Simulation summary

alpha-GeSe in Pnma, -4.5% uniaxial strain along [001], other dimensions held by MS2 (remark: doubtful: the gap is so narrow that the bands may be inverted) -> reciprocal of the direction-averaged inverse hole effective mass 0.244 m0
In2GaAlP4 in R3m by LDA -> reciprocal of the direction-averaged inverse hole effective mass 0.208 m0
Na3PaF8 in I4/mmm, +1.2% uniaxial strain along [001] by r2SCAN (remark: doubtful) -> reciprocal of the direction-averaged inverse hole effective mass 2.924 m0
Mg3Pb5O8 in Imm2 by vdW-DF-C09 (remark: doubtful: it relaxed to a cell whose proportions differ from the given one's by over 8%) -> reciprocal of the direction-averaged inverse hole effective mass 4.359 m0
BaPbTi2O6 in Amm2, biaxially strained by +1.5% in the (001) plane, cell otherwise fixed by PBEsol (remark: doubtful) -> reciprocal of the direction-averaged inverse hole effective mass 1.401 m0
CdZnTe2 in P3m1 by PBEsol -> reciprocal of the direction-averaged inverse hole effective mass 0.180 m0
Co2HfWO8 in Amm2 by r2SCAN+rVV10 (remark: not the ground state; doubtful) -> reciprocal of the direction-averaged inverse hole effective mass 4.100 m0
LuAg2GaO4 in C2/m by PBE (remark: doubtful) -> reciprocal of the direction-averaged inverse hole effective mass 2.878 m0
disodium carbonate (Na2CO3) in C2/m, +2.4% biaxial strain parallel to (100) by PBE (remark: doubtful) -> reciprocal of the direction-averaged inverse hole effective mass 3.159 m0
ReO3-type aluminium trifluoride by PBEsol (remark: doubtful) -> reciprocal of the direction-averaged inverse hole effective mass 2.231 m0
TiWO5 in Pmc21 by PBE (remark: doubtful) -> reciprocal of the direction-averaged inverse hole effective mass 1.747 m0
TiSiC2 in P-4m2 by PBE -> reciprocal of the direction-averaged inverse hole effective mass 1.226 m0, Voigt–Reuss–Hill shear modulus 64.66 GPa, E_VRH 173.6 GPa, elastic stiffness coefficient c11 353.3 GPa, elastic stiffness coefficient c12 62.69 GPa